Calculated properties

* Ca4Mg3Ag in P4/mmm: r²SCAN imaginary part of the interband dielectric function at 0.5 eV 25, imaginary part of the interband dielectric function at 0.75 eV 7.0, imaginary part of the interband dielectric function at 1 eV 4.3, imaginary part of the interband dielectric function at 1.25 eV 10, imaginary part of the interband dielectric function at 1.5 eV 7.3, imaginary part of the interband dielectric function at 2 eV 6.8
* intermetallic TaV in No. 194: r²SCAN imaginary part of the interband dielectric function at 3 eV 20, imaginary part of the interband dielectric function at 5 eV 13
* intermetallic ScMg3Au12 in No. 123: r²SCAN imaginary part of the interband dielectric function at 3 eV 9.8, imaginary part of the interband dielectric function at 5 eV 5.5
* intermetallic Ba3Ag9Zn2 in No. 71: r²SCAN imaginary part of the interband dielectric function at 0.5 eV 77, imaginary part of the interband dielectric function at 0.75 eV 42, imaginary part of the interband dielectric function at 1 eV 33, imaginary part of the interband dielectric function at 1.25 eV 27, imaginary part of the interband dielectric function at 1.5 eV 18, imaginary part of the interband dielectric function at 2 eV 11
* Cu2IrS4 in Imma: r²SCAN imaginary part of the interband dielectric function at 0.5 eV 55, imaginary part of the interband dielectric function at 0.75 eV 27, imaginary part of the interband dielectric function at 1 eV 20, imaginary part of the interband dielectric function at 1.25 eV 11, imaginary part of the interband dielectric function at 1.5 eV 9.3, imaginary part of the interband dielectric function at 2 eV 6.9
* strontium nickel rhodium antimonide Sr2Ni3RhSb4 in No. 115: r²SCAN imaginary part of the interband dielectric function at 3 eV 7.4, imaginary part of the interband dielectric function at 5 eV 7.3
* intermetallic Li4RhPdCd2 in No. 115: r²SCAN imaginary part of the interband dielectric function at 0.5 eV 38, imaginary part of the interband dielectric function at 0.75 eV 79, imaginary part of the interband dielectric function at 1 eV 42, imaginary part of the interband dielectric function at 1.25 eV 20, imaginary part of the interband dielectric function at 1.5 eV 16, imaginary part of the interband dielectric function at 2 eV 12
* tantalum nickel boride Ta2NiB3 in No. 69: r²SCAN imaginary part of the interband dielectric function at 3 eV 16, imaginary part of the interband dielectric function at 5 eV 12